Simulation summary

TiMo2S4Se2 (P-3m1) was studied in DFT-HSE06, where its electronic DOS in a window of about ±0.2 eV centered on the Fermi energy equals 0.255 states/eV per atom.
YCo3B2 (P6/mmm) (at 20 GPa) was studied in DFT-r2SCAN, where its electronic DOS in a window of about ±0.2 eV centered on the Fermi energy equals 0.476 states/eV per atom.
Within DFT-r2SCAN, 1T-PdTe2 (-1.5% uniaxial strain along [0001]) is found to have an electronic DOS in a window of about ±0.2 eV centered on the Fermi energy of 0.466 states/eV per atom, a mean Fermi velocity ⟨v_F⟩ of 6.565 10⁵ m/s, a ΔE vs. the undeformed cell of 0.800 meV/atom and a uniaxial tensile stress (negative in compression) of -0.645 GPa.
NbCu4 (I4/m) was studied in LDA (VWN), where its electronic DOS in a window of about ±0.2 eV centered on the Fermi energy equals 0.659 states/eV per atom.
LaAuZn (P-6m2) was studied in LAK, where its electronic DOS in a window of about ±0.2 eV centered on the Fermi energy equals 0.767 states/eV per atom and its mean Fermi velocity ⟨v_F⟩ equals 4.322 10⁵ m/s.
TiCr5 (C2/m) (-1.6% biaxial strain in the (010) plane) was studied in DFT-PBEsol, where its electronic DOS in a window of about ±0.2 eV centered on the Fermi energy equals 0.642 states/eV per atom, its ΔE vs. the undeformed cell equals 6.752 meV/atom and its average of the two in-plane principal stresses (tension taken as positive) equals -5.834 GPa.
Within vdW-DF3-opt2, Ta3Sc2Zn (P4/mmm) is found to have an electronic DOS in a window of about ±0.2 eV centered on the Fermi energy of 0.989 states/eV per atom.
Within rMGGAC, NbV2B6 (P6/mmm) (remark: doubtful: the run may have ended in a false, metastable or unconverged electronic or spin state) is found to have an electronic DOS in a window of about ±0.2 eV centered on the Fermi energy of 0.438 states/eV per atom.
Within DFT-PBEsol, Be2Pb3S3Se2 (R-3m) is found to have an electronic DOS in a window of about ±0.2 eV centered on the Fermi energy of 0.138 states/eV per atom.
Within DFT-PBEsol, BaNiSn3 (I4mm) is found to have an electronic DOS in a window of about ±0.2 eV centered on the Fermi energy of 0.362 states/eV per atom.
HfTi2Cr (Immm) was studied in DFT-r2SCAN, where its electronic DOS in a window of about ±0.2 eV centered on the Fermi energy equals 1.069 states/eV per atom and its mean Fermi velocity ⟨v_F⟩ equals 2.788 10⁵ m/s.
SrCa2LaRh (P4/mmm) was studied in vdW-DF, where its electronic DOS in a window of about ±0.2 eV centered on the Fermi energy equals 0.761 states/eV per atom.